formula  space group  system  theory  remark  result  experimental value
bare (0001) surface of α-Al2O3  -  ordered monolayer of the alcohol C8H18O (R-OH → RO* + H*, R = octyl, H* on a surface anion), grafting density 2.56 molecules/nm², 1 per simulation cell  rev-vdW-DF2  not checked against measurements  grafting energy per molecule from the vapour onto the ungrafted surface (favourable when negative) -2.26 eV; area-normalized reaction energy with respect to the uncoated substrate and the vapor (negative values favorable) -5.8 eV/nm²  -
bare Si(100), with buckled dimers (p(2×2))  -  C atom (bonded to 3 H and Al; one of 2 alike) of intact adsorbed AlMe2Cl, coverage 0.85 per nm²  r²SCAN on r²SCAN+rVV10 geometries  partly dissociated, with a bond stretched by over 18%; at best metastable, as a reacted form is lower  ground-state partial charge on C from Bader analysis -0.69 e; QTAIM charge of C in the presence of the core hole, including the hole's charge -1.39 e; adsorbate Bader electron gain in the core-hole state (overstates charge transfer) 0.19  -
amorphous Ta2O5 surface bearing 4.7 OH groups per nm²  -  reaction O-H* + HfCp(OMe)3 → O-Hf(C5H5)(OMe)2* + MeOH (HfCp(OMe)3 = (cyclopentadienyl)trimethoxohafnium), supercell area 1.27 nm², p_gas = 10 Pa  transition-state theory on optB88-vdW//r²SCAN+rVV10  r2SCAN+rVV10 missed its lab check on sticking probabilities; includes a rearrangement of the surface; one patch of a glass that a learned potential made; the slab has a lower form; with estimated vibrations  activation energy for reaction out of the adsorbed state from the Arrhenius equation at 250 °C 0.39 eV; log10(k/s⁻¹) from the adsorbed state at 250 °C 10.4  -
wurtzite-type AlN with magnesium substituted on 16.7% and tantalum on 8.33% of the cation sites  -  (0001) film, biaxial strain ε = -2%, one quasi-random cation arrangement in an Al36Mg8Ta4N48 cell  DFT (LDA)  the same calculation in r2SCAN+rVV10 missed its lab check  kt^2 6.9 %  -
Li5Ni3N3  P-62m  r2SCAN structure  HSE06 + Boltzmann transport with a constant mean free path  not checked against measurements  three-axis average of the transverse orbital MR at a field-mean free path product of 100 T nm 1.7 %; three-axis average of the transverse orbital MR at a field-mean free path product of 1000 T nm 72 %; longitudinal orbital magnetoresistance Δρ/ρ at Bℓ = 100 T nm, averaged over three axes 1.2 %; longitudinal orbital magnetoresistance Δρ/ρ at Bℓ = 1000 T nm, averaged over three axes 37 %  -
freestanding HfO2 membrane with (111) faces and 8 cation layers, derived from the polar oIII polymorph (Pca2_1)  -  bulk P along [001], H2O surface density of 4 per 45 Å² on each of the two faces  r²SCAN+rVV10  not checked against measurements  cation layer 7 effective coordination number (layers numbered from the +P face) 6.6; cation layer 8 effective coordination number (layers numbered from the +P face) 6.6  -
the reaction SiClI2* → SiI2* + Cl* on Ni/Si-terminated NiSi(111)  -  -  harmonic transition-state theory on rev-vdW-DF2  this method missed its lab check on barriers  log10(kf/s⁻¹) at 200 °C 10.1; log10(kf/s⁻¹) at 300 °C 10.5; log10(kf/s⁻¹) at 400 °C 10.8  -
monoclinic Cl4Ta  C2/m  -  r²SCAN+rVV10//rev-vdW-DF2  not checked against measurements  formation energy from the elements -1.63 eV atom⁻¹  formation enthalpy -705 kJ/mol, or -1.461 eV/atom (monoclinic, 298 K)